Calculated properties

DFT (PBEsol) predicts that perovskite BaZrO3 with 2 Sc for Zr and 1 O vacancy in 8 formula units (lowest arrangement found, stress-free, space group Amm2, pseudocubic axes a ≤ b ≤ c) (remark: not checked against measurements; functionals disagree on whether it's polar; its symmetry isn't settled; includes local shifts around the defects) has an average Zr polar off-centering along a of 0.006 angstrom, an average b-axis polar displacement of zirconium atoms of 0.006 angstrom, an average Zr polar off-centering along c of 0.000 angstrom and an ionic contribution to the polarization based on formal charges of 0.9 μC cm⁻².
DFT (PBEsol) predicts that the 8-formula-unit perovskite SrZrO₃ cell containing 1 N and 1 F in place of O atoms (lowest-energy config. found, stress = 0, SG P1, pseudocubic a ≤ b ≤ c) (remark: not checked against measurements; includes local shifts around the defects) has an average Zr polar off-centering along a of 0.010 angstrom, an average b-axis polar displacement of zirconium atoms of 0.008 angstrom and an average Zr polar off-centering along c of 0.001 angstrom.